{"compound": "Ru2Al3", "space_group": "I4/mmm, No. 139", "system": "Ga diffusion by exchange with a vacancy, substitutional on the Al site, paired with an Al vacancy, chemical potentials limited by the elemental phases or spontaneous vacancy formation, competing compounds neglected", "method": "optB86b-vdW on r²SCAN geometries", "remark": "the same calculation in r2SCAN missed its lab check; an upper bound; diffusion in real samples may be far faster", "activation energy for diffusion including vacancy formation in the ruthenium-rich limit [eV]": 2.63, "activation energy for diffusion including vacancy formation in the aluminum-rich limit [eV]": 3.75}